Calculated properties

triclinic CsPb2NpCl8 (#2) was studied in r2SCAN+rVV10, where its magnetization equals 0.12 T.
Within r²SCAN, hexagonal LaZrAu2Ga2 (#187) is found to have a magnetization of 0.058 T and a spin polarization at EF of 37 %.
Ni15RhAl4 (P4/mmm) was studied in r²SCAN, where its magnetization equals 0.37 T and its spin polarization at EF equals -48 %.
rhombohedral KPtO3 (#148) was studied in r²SCAN, where its magnetization equals 0.16 T and its spin polarization at EF equals -56 %.